Calculated properties

Within PBEsol, rubidium gold oxide (Rb7Au5O2) [Immm, no. 71] (remark: doubtful: a label or description may not fit the structure that was computed) is found to have a theoretical ε(lowest unoccupied) − ε(highest occupied) of 0.039 eV.